First-principles data

When BaIn4I6 (C2/m, #12) is calculated with r2SCAN+rVV10, the density is 4.62 g/cm3 and the cohesive energy E_c is 2.82 eV per atom.